Within PET-OMat-S+D3(BJ) (machine-learned potential), ordered Ge₁.₅Sn₁.₅N₄ (space group P6̄, no. 174) is found to have an elastic constant C44 of 47.98 GPa and a highest zone-centre vibration of the computed cell of 821.9 cm⁻¹.
A15 Mo₃Ge was studied in r²SCAN, where its density of states within about 0.4 eV of the Fermi level equals 0.471 states/eV per atom.
Within PBE+D3(BJ), a sheet of VSn2S2Se4 (space group C2/m) (1 layer) is found to have an energy of formation of -0.37 eV per atom.
N substituting for C in SiC (space group C2/m) (1 in 14) was studied in PBE+D4 (remark: doubtful), where its net spin moment of the cell equals 0.270 μB and its largest spin moment on one atom equals 0.051 μB.
Within PBE0, C substituting for Ge in SnSiGe2 (space group P-4m2) (1 in 16) (remark: doubtful: the run may have ended in a false, metastable or unconverged electronic or spin state) is found to have a calculated gap between filled and empty levels of 0.000 eV.
Within GGA-PBEsol, SnSeS (110) (space group Imma, no. 74) (t_film = 13.3 Å) is found to have a surface energy of 0.34 J/m².
Within GGA-PBEsol, MnFeCo₂ intermetallic (space group Immm, no. 71) (remark: doubtful: it includes the strain energy of another functional's geometry) is found to have an energy of formation of 0.12 eV per atom.
Neutral Vac_Na (site 2 of 4) in sodium gold copper oxide (Na₆AuCuO₄) (space group Cmmm, no. 65) (48-atom simulation cell, with respect to the elemental phases) was studied in r²SCAN (remark: doubtful: it includes the strain energy of another functional's geometry), where its defect formation energy equals 2.88 eV.
Te2S (space group C2) was studied in PBE+D3(BJ), where its mean distance from S to its 2 nearest neighbours equals 2.560 Å and its mean distance from Te to its 2 nearest neighbours equals 2.721 Å.
The (010) face of cadmium arsenide (CdAs) (space group Pbca, no. 61) (t_film = 3.9 Å) was studied in GGA-PBEsol, where its electron affinity equals 3.79 eV.
Within GGA-PBE, CsCl-type CoSi (space group Pm-3m) is found to have a largest spin moment on one atom of 0.583 μB.
Within GGA-PBE, BaMn2As2 (space group I4/mmm) (remark: doubtful: the average over energy may be far from the value at the Fermi level itself, and can even change the other way) is found to have a density of states within about 0.4 eV of the Fermi level of 0.280 states/eV per atom.
Neutral P_Hf in TiP-type hafnium phosphide (cell size N_atoms = 32) was studied in r²SCAN, where its density of states within about 0.4 eV of the Fermi level equals 0.280 states/eV per atom.
Ga6P5As (space group C2) was studied in MACE-MPA-0 (machine-learned potential), where its bulk modulus equals 80 GPa.
Within HSE03, HfZrTiSiO8 (space group I-4m2) is found to have a calculated band gap of 5.09 eV.
Ge substituting for Si in a sheet of SnSiTe (25% Ge) was studied in r²SCAN, where its density of states within about 0.4 eV of the Fermi level equals 0.414 states/eV per atom.